A Zn atom (neighbours O at 1.91, 2.10, 2.13, 2.16 and 2.18 Å; nearest metal Ga at 2.81 Å; 2.59 Å from the defect) at interstitial H (charge 0; as H on metal; nearest metals Zn at 2.0 Å, Ga at 2.3 Å, Ga at 2.5 Å, Zn at 2.6 Å and Zn at 2.7 Å) in amorphous-phase InGaZnO₄ was studied in LAK on r²SCAN geometries (remark: a learned potential made the glass; the structure isn't a minimum in HSE06; this form is never the stable one in HSE06), where its net s spin on the atom (in its PAW sphere) equals -0.002 electrons, its net p spin on the atom (in its PAW sphere) equals -0.002 electrons and its net d spin on the atom (in its PAW sphere) equals 0.003 electrons.